First-principles data

| Compound | Symmetry | System | Functional | Energy of formation [eV per atom] |
|---|---|---|---|---|
| PbBrI | P3m1 | sheet, 1 layer | rev-vdW-DF2 | -1.0 |
| InAlS3 | R32 | - | DFT-PBEsol | -0.8 |